Calculated properties

crystal; symmetry; theory; remark; alloy formation enthalpy from the P1 parent compounds GaAlAs2 and GaAlP2 [meV atom⁻¹]
monoclinic Al3 As2 Ga3 P4; Cm; AM05; doubtful: it includes the strain energy of another functional's geometry; 6.761